First-principles data

r2SCAN with semicore states run on indium gallium oxide (amorphous, 2 In per 1 Ga), O atom (bonded to 1 In and 2 Ga at 1.84 to 2.17 Å), quenched, defect-free, sample ID 7 (remark: such values missed their lab check; a learned potential made the glass) finished: ¹⁷O NMR quadrupolar coupling parameter C_Q = 4.57 MHz
HSE06 on r2SCAN geometries run on amorphous In-Ga oxide (In:Ga = 1:5), O atom (bonded to 3 Ga; 2.68 Å from the defect) (the higher in coupling of 2 such) at an O vacancy holding two H (charge 0; as two H on metals; the missing O was bonded to 3 Ga; nearest metals Ga at 1.9 Å, Ga at 2.0 Å, Ga at 2.1 Å, Ga at 3.7 Å and Ga at 3.9 Å) (remark: such values missed their lab check; a learned potential made the glass) finished: ¹⁷O NMR quadrupolar coupling parameter C_Q = 5.42 MHz